At the r2SCAN level, the (100) YNi₂Sb₂ surface [#129] (film thickness 4.4 Å) shows a surface formation energy of 0.66 J m-2.
At the MS1 level, a neutral hafnium-site vacancy in HfSbTe [#12] (30-atom host supercell, chemical potentials taken from the elemental phases) (remark: doubtful: it includes the strain energy of another functional's geometry) shows a formation energy E_f of 3.44 eV.
At the LDA level, HfTaNb [P4/nmm] shows a density of states N(E) averaged over approximately EF ± 0.4 eV of 1.468 states/eV per atom.
At the r2SCAN+SOC level, YAu₂Al₄Si [#129] shows a density of states N(E) averaged over approximately EF ± 0.4 eV of 0.205 states/eV per atom.
According to PBEsol, the (110) CuBi₃O₆ surface [#10] (film thickness 9.5 Å) has a surface formation energy of 0.45 J m-2.
At the LDA level, the (101̄1) V₄Cr surface [#166] (film thickness 10.3 Å) (remark: doubtful: it includes the strain energy of another functional's geometry) shows a surface formation energy of 3.26 J m-2.
According to EAM (force field), Co₆PdPt₃Ni₆ [#42] has a polycrystalline transverse sound velocity of 2.221 km s⁻¹ and a θD^el of 327.3 K.
At the HSE06 level, a sheet of VPt2SSe5 shows an a of 3.611 Å, a lattice parameter b of 18.12 Å and a vertical height h between the lowest and highest atoms of 3.124 Å.
At the PET-MAD-S 1.6 (machine-learned potential) level, Sc₅Se₄S [#87] shows an E_f of -1.88 eV atom⁻¹.
According to r2SCAN, Nb₂CN [#36] has a density of states N(E) averaged over approximately EF ± 0.4 eV of 0.509 states/eV per atom.
At the HSE06 level, an arsenic-on-tellurium substitution (site 1 of 5) in Pb₆SnSe₂Te₅ [#107] (with 10% arsenic) (remark: doubtful) shows a total magnetic moment per cell of 0.001 μ_B and a maximum spin magnetic moment on a single atom of 0.108 μ_B.
According to r2SCAN+D4, the (100) surface of Fr4OCl2 [I4/mmm] (14.5 Å film) has an electron affinity χ of 1.37 eV.
According to r2SCAN+rVV10, a magnesium-on-cobalt substitution in Co₂ZrSi₂ [#139] (sublattice concentration 1/10) has a density of states N(E) averaged over approximately EF ± 0.4 eV of 0.515 states/eV per atom.
According to r2SCAN+SOC, a neutral Ga interstitial in SrAg2GaSn [Imm2] (25-atom cell) has a density of states N(E) averaged over approximately EF ± 0.4 eV of 0.331 states/eV per atom.
According to SevenNet-0 (machine-learned potential), TiNbIr₂Co₂ [#38] has an average volume per atom of 13.8 Å^3/atom.
According to r2SCAN, neutral antisite gallium on the arsenic sublattice in GaAl₂AsSb₂ [#8] (36-atom host supercell, chemical potentials taken from the elemental phases) has a formation energy E_f of 2.58 eV.